Computed values

r2SCAN run on InAlN2 (Pna21), (100) surface, 8.6 Å film finished: conduction band minimum below the vacuum level = 4.08 eV
PBE run on KAlF4 (I-4m2), (1 0 0)-oriented surface, 18.3 Å thick finished: conduction band minimum below the vacuum level = 2.78 eV
PBEsol run on R8 Ge, (11-20)-oriented surface, H-capped slab of thickness 7.4 Å finished: conduction band minimum below the vacuum level = 3.53 eV
PBE+D3(BJ) run on ordered Ga0.5Al0.5Sb (R3m), (11-20)-oriented surface, 8.8 Å thick finished: conduction band minimum below the vacuum level = 3.95 eV
optB88-vdW run on 2H-Si0.5Ge0.5, (10-10)-oriented surface, H-capped slab of thickness 16.9 Å finished: conduction band minimum below the vacuum level = 3.77 eV
HSE06@PBE run on KBiS2 (R-3m), (11-20)-oriented surface, 8.3 Å thick finished: conduction band minimum below the vacuum level = 2.25 eV
PBEsol run on SnSi2Ge3 (P3m1), (11-20)-oriented surface, H-capped slab of thickness 4.1 Å finished: conduction band minimum below the vacuum level = 3.04 eV
r²SCAN+D4 run on InGaSSe (R3m), 2D sheet, 2-layer (remark: doubtful) finished: conduction band minimum below the vacuum level = 3.88 eV
PBEsol run on NaLuS2 (R-3m), (11-20)-oriented surface, 5.8 Å thick finished: conduction band minimum below the vacuum level = 2.84 eV
r2SCAN run on rhombohedral CrBr3, 2D sheet, 2-layer finished: conduction band minimum below the vacuum level = 4.85 eV
PBEsol run on OsSbSe (P2_1/c), (0 1 0)-oriented surface, 6.3 Å thick finished: conduction band minimum below the vacuum level = 4.59 eV
LDA run on BN, aluminum replacing boron in a sheet, 1 out of 16 (remark: doubtful) finished: conduction band minimum below the vacuum level = 2.30 eV
HSEsol run on zinc-blende HgTe, (1 1 0)-oriented surface, 11.8 Å thick finished: conduction band minimum below the vacuum level = 4.57 eV; vs experiment: HgTe (F-43m): electron affinity 5.5 eV
PBE run on ordered Zr0.5Ti0.5O2 (Pc), (0 1 0)-oriented surface, 14.9 Å thick finished: conduction band minimum below the vacuum level = 4.27 eV
LDA run on ordered Ga0.5Al0.5N (Pmn2_1), (1 0 0)-oriented surface, 6.3 Å thick finished: conduction band minimum below the vacuum level = 3.96 eV
HSE06@PBE run on zinc-blende GaAs (F-43m), (1 1 0)-oriented surface, 18.1 Å thick finished: conduction band minimum below the vacuum level = 3.80 eV; vs experiment: electron affinity 4.07 eV (single crystal, (110) face, photoelectric threshold minus gap)
B3LYP run on wurtzite InN (P6_3mc), (11-20)-oriented surface, 3.6 Å thick finished: conduction band minimum below the vacuum level = 3.98 eV; vs experiment: InN (P63mc): electron affinity 5.8 eV (approximate value)
PBE run on ZnHgTi2O4Cl4, 2D sheet (remark: doubtful) finished: conduction band minimum below the vacuum level = 5.41 eV
PBE run on LuN (Fm-3m), (001) surface, 4.7 Å film finished: conduction band minimum below the vacuum level = 2.23 eV
PBE run on CdTe, (110) film, about 9 Å thick, with Se for the outermost Te finished: conduction band minimum below the vacuum level = 4.27 eV
PBE+D3(BJ) run on CuInS2 (P3m1), (11-20)-oriented surface, 3.9 Å thick finished: conduction band minimum below the vacuum level = 4.10 eV; vs experiment: CuInS2 (chalcopyrite, I-42d): electron affinity 4.04 eV
PBE+D4 run on LaBiO2I2 (P4mm), 2D sheet, 3-layer (remark: doubtful) finished: conduction band minimum below the vacuum level = 5.54 eV
r2SCAN run on ilmenite NiTiO3, (0001)-oriented surface, 9.2 Å thick finished: conduction band minimum below the vacuum level = 3.84 eV
PBEsol run on Hf2N2O (I4/mmm), (1 0 1)-oriented surface, 7.4 Å thick finished: conduction band minimum below the vacuum level = 2.43 eV
r²SCAN+rVV10 run on WMo3S8 (Cm), sheet, 2 layers (remark: doubtful) finished: conduction band minimum below the vacuum level = 4.30 eV
PBE run on ordered W0.5Mo0.5O3 (Pmc2_1), 2D sheet, 2-layer (remark: doubtful) finished: conduction band minimum below the vacuum level = 6.88 eV
LDA run on CaC2-II, (0 1 0)-oriented surface, 4.1 Å thick finished: conduction band minimum below the vacuum level = 2.68 eV
MS2 run on GaBSb2 (R3m), (11-20)-oriented surface, 6.1 Å thick finished: conduction band minimum below the vacuum level = 4.10 eV
rev-vdW-DF2 run on GeSb2SeTe3 (R3m), 2D sheet, 1 layer thick (remark: doubtful) finished: conduction band minimum below the vacuum level = 5.24 eV
rVV10 run on ScLuO3, (001) surface slab, ≈12-Å-thick layer, indices in the ordered crystal's lattice basis finished: conduction band minimum below the vacuum level = 2.53 eV
r2SCAN run on ordered Sn0.25Si0.75 (R3m), (11-20)-oriented surface, H-capped slab of thickness 10.2 Å finished: conduction band minimum below the vacuum level = 3.51 eV
HSE06@PBE run on ordered Mg0.5Cd0.5S, (11-20) surface slab, t_film ≈ 8 Å, surface ∥ parent {110}_cubic, outermost S → Te finished: conduction band minimum below the vacuum level = 3.41 eV